Calculated properties

crystal, symmetry, method, result
Cs2Na2NpSe4, C2/m, r2SCAN+rVV10, effective density of valence states at 300 K 7.7e+19 per cm³; distance to the next valence band of its spin 0.32 eV; distance to the valence top of the other spin 0.44 eV
CrCoRuSi, F-43m, r2SCAN meta-GGA, nearest neighbours (Co–Si) 2.49 Å; nearest neighbours (Cr–Ru) 2.49 Å
AgGa4Se7, Pmn21, r2SCAN+rVV10, net moment 0.08 μB/atom
TmPt2, Fd-3m, r2SCAN meta-GGA, mean Bader charge (Tm) 1.69 e; mean Bader charge (Pt) -0.85 e